Computed values

4H-SiC, substitutional tungsten impurity at the silicon site, at the 2a Wyckoff position, CN = 4 (C), d_avg = 1.88 Å, Δμ_i = 0 for all exchanged species, referenced to the pure elements | r2SCAN with HSE06 band edges (remark: not checked against measurements) | formation energy with the Fermi level at midgap 4.25 eV | energetically most favorable charge state, Fermi level halfway between VBM and CBM 1 e
monoclinic WO3 [P21/c, #14], substitutional germanium impurity at the tungsten site, each chemical potential set to the energy per atom of the pure element | rev-vdW-DF2 with HSE06 band edges (remark: not checked against measurements) | formation energy with the Fermi level at midgap 5.86 eV | energetically most favorable charge state, Fermi level halfway between VBM and CBM -2 e
wurtzite InN [P63mc], W on In's site, with the pure elements as reservoirs | rev-vdW-DF2 with HSE06 band edges (remark: an unsure finite-size correction; not checked against measurements) | formation energy with the Fermi level at midgap -3.51 eV | energetically most favorable charge state, Fermi level halfway between VBM and CBM 3 e
α-Ga2O3, substitutional fluorine impurity at the oxygen site, each chemical potential set to the energy per atom of the pure element | r2SCAN with HSE06 band edges (remark: not checked against measurements) | formation energy with the Fermi level at midgap -1.34 eV | energetically most favorable charge state, Fermi level halfway between VBM and CBM 1 e
monoclinic Al7BN8 [Cm, #8], substitutional germanium impurity at the boron site, ordered alloy, chemical potentials referenced to the elemental phases | rev-vdW-DF2 with HSE06 band edges (remark: not checked against measurements) | formation energy with the Fermi level at midgap 0.65 eV | energetically most favorable charge state, Fermi level halfway between VBM and CBM 1 e
tetragonal ZrO2 [P42/nmc, #137], substitutional lanthanum impurity at the zirconium site, each chemical potential set to the energy per atom of the pure element | rev-vdW-DF2 with HSE06 band edges (remark: not checked against measurements) | formation energy with the Fermi level at midgap 1.47 eV | energetically most favorable charge state, Fermi level halfway between VBM and CBM -1 e
ZnSe, substitutional antimony impurity at the zinc site, each chemical potential set to the energy per atom of the pure element | HSE (remark: not checked against measurements) | formation energy with the Fermi level at midgap 3.00 eV | energetically most favorable charge state, Fermi level halfway between VBM and CBM 1 e | formation energy in the +2 charge state with the Fermi level at the valence band maximum 1.41 eV | formation energy in the +1 charge state with the Fermi level at the valence band maximum 1.78 eV | formation energy in the 0 charge state with the Fermi level at the valence band maximum 3.64 eV
rutile GeO2 [P42/mnm, #136], interstitial carbon, each chemical potential set to the energy per atom of the pure element | HSE (remark: a lower state may be missing; not checked against measurements) | formation energy with the Fermi level at midgap 3.64 eV | energetically most favorable charge state, Fermi level halfway between VBM and CBM 4 e | formation energy in the +4 charge state with the Fermi level at the valence band maximum -3.97 eV | formation energy in the +2 charge state with the Fermi level at the valence band maximum -0.16 eV | formation energy in the 0 charge state with the Fermi level at the valence band maximum 6.68 eV
InP, substitutional chromium impurity at the indium site, each chemical potential set to the energy per atom of the pure element | r2SCAN+rVV10 with HSE06 band edges (remark: not checked against measurements) | formation energy with the Fermi level at midgap 1.23 eV | energetically most favorable charge state, Fermi level halfway between VBM and CBM 0.00 e
zinc-blende BP [F-43m], interstitial Cr, with the pure elements as reservoirs | rev-vdW-DF2 with HSE06 band edges (remark: a lower state may be missing; not checked against measurements) | formation energy with the Fermi level at midgap 3.72 eV | energetically most favorable charge state, Fermi level halfway between VBM and CBM 0.00 e
α-Al2O3, substitutional boron impurity at the aluminum site, each chemical potential set to the energy per atom of the pure element | HSE (remark: not checked against measurements) | formation energy with the Fermi level at midgap 3.53 eV | energetically most favorable charge state, Fermi level halfway between VBM and CBM 0.00 e | formation energy in the +3 charge state with the Fermi level at the valence band maximum 2.05 eV | formation energy in the +2 charge state with the Fermi level at the valence band maximum 2.28 eV | formation energy in the +1 charge state with the Fermi level at the valence band maximum 2.61 eV | formation energy in the 0 charge state with the Fermi level at the valence band maximum 3.53 eV
1T-HfS2 [P-3m1, #164], substitutional niobium impurity at the hafnium site, each chemical potential set to the energy per atom of the pure element | r2SCAN+rVV10 with HSE06 band edges (remark: not checked against measurements) | formation energy with the Fermi level at midgap 2.23 eV | energetically most favorable charge state, Fermi level halfway between VBM and CBM 1 e
rhombohedral YOF [R-3m, #166], substitutional magnesium impurity at the yttrium site, each chemical potential set to the energy per atom of the pure element | HSE (remark: a hybrid suits this metal reservoir poorly; not checked against measurements) | formation energy with the Fermi level at midgap 4.05 eV | energetically most favorable charge state, Fermi level halfway between VBM and CBM -1 e | formation energy in the +2 charge state with the Fermi level at the valence band maximum 3.04 eV | formation energy in the +1 charge state with the Fermi level at the valence band maximum 3.94 eV | formation energy in the -1 charge state with the Fermi level at the valence band maximum 7.37 eV
monoclinic InAl7N8 [Cm, #8], substitutional boron impurity at the indium site, ordered alloy, chemical potentials referenced to the elemental phases | HSE (remark: not checked against measurements) | formation energy with the Fermi level at midgap -1.44 eV | energetically most favorable charge state, Fermi level halfway between VBM and CBM 0.00 e | formation energy in the +2 charge state with the Fermi level at the valence band maximum -1.50 eV | formation energy in the 0 charge state with the Fermi level at the valence band maximum -1.44 eV
GeSi3 [P-4m2], La on Si's site, an ordered alloy, on the 2g site with 2 Si + 2 Ge neighbours at a mean 2.38 Å, with the pure elements as reservoirs | HSE (remark: a hybrid suits this metal reservoir poorly; not checked against measurements) | formation energy with the Fermi level at midgap 2.30 eV | energetically most favorable charge state, Fermi level halfway between VBM and CBM 0.00 e | formation energy in the +1 charge state with the Fermi level at the valence band maximum 1.95 eV | formation energy in the 0 charge state with the Fermi level at the valence band maximum 2.30 eV | formation energy in the -1 charge state with the Fermi level at the valence band maximum 2.80 eV
tausonite (SrTiO3), substitutional iron impurity at the strontium site, each chemical potential set to the energy per atom of the pure element | r2SCAN with HSE06 band edges (remark: not checked against measurements) | formation energy with the Fermi level at midgap 5.09 eV | energetically most favorable charge state, Fermi level halfway between VBM and CBM 1 e
tetragonal SnO, substitutional cobalt impurity at the tin site, each chemical potential set to the energy per atom of the pure element | HSE (remark: an unsure finite-size correction; a hybrid suits this metal reservoir poorly; not checked against measurements) | formation energy with the Fermi level at midgap -0.02 eV | energetically most favorable charge state, Fermi level halfway between VBM and CBM 0.00 e | formation energy in the 0 charge state with the Fermi level at the valence band maximum -0.02 eV
A-type La2O3, substitutional cerium impurity at the lanthanum site, each chemical potential set to the energy per atom of the pure element | rev-vdW-DF2 with HSE06 band edges (remark: not checked against measurements) | formation energy with the Fermi level at midgap -0.17 eV | energetically most favorable charge state, Fermi level halfway between VBM and CBM 1 e
monoclinic B4C [Cm, #8], interstitial tungsten, each chemical potential set to the energy per atom of the pure element | r2SCAN with HSE06 band edges (remark: a lower state may be missing; not checked against measurements) | formation energy with the Fermi level at midgap 7.95 eV | energetically most favorable charge state, Fermi level halfway between VBM and CBM 0.00 e
zinc-blende GaP [F-43m], As on Ga's site, with the pure elements as reservoirs | r2SCAN with HSE06 band edges (remark: not checked against measurements) | formation energy with the Fermi level at midgap 2.89 eV | energetically most favorable charge state, Fermi level halfway between VBM and CBM 0.00 e
2H-MoSe2, substitutional phosphorus impurity at the selenium site, each chemical potential set to the energy per atom of the pure element | r2SCAN+rVV10 with HSE06 band edges (remark: not checked against measurements) | formation energy with the Fermi level at midgap 0.99 eV | energetically most favorable charge state, Fermi level halfway between VBM and CBM -1 e
2H-WS2 [P63/mmc, #194], substitutional iridium impurity at the tungsten site, each chemical potential set to the energy per atom of the pure element | HSE (remark: a hybrid suits this metal reservoir poorly; not checked against measurements) | formation energy with the Fermi level at midgap 4.08 eV | energetically most favorable charge state, Fermi level halfway between VBM and CBM -1 e | formation energy in the +1 charge state with the Fermi level at the valence band maximum 3.85 eV | formation energy in the 0 charge state with the Fermi level at the valence band maximum 4.15 eV | formation energy in the -1 charge state with the Fermi level at the valence band maximum 4.87 eV
Si2ON2 [Cmc21], interstitial K, with the pure elements as reservoirs | r2SCAN with HSE06 band edges (remark: a lower state may be missing; not checked against measurements) | formation energy with the Fermi level at midgap 0.13 eV | energetically most favorable charge state, Fermi level halfway between VBM and CBM 1 e
orthorhombic HfO2 [Pca21, #29], interstitial silicon, each chemical potential set to the energy per atom of the pure element | HSE (remark: a lower state may be missing; not checked against measurements) | formation energy with the Fermi level at midgap 2.17 eV | energetically most favorable charge state, Fermi level halfway between VBM and CBM 4 e | formation energy in the +4 charge state with the Fermi level at the valence band maximum -9.97 eV | formation energy in the +2 charge state with the Fermi level at the valence band maximum -2.24 eV | formation energy in the 0 charge state with the Fermi level at the valence band maximum 6.77 eV | formation energy in the -2 charge state with the Fermi level at the valence band maximum 16.77 eV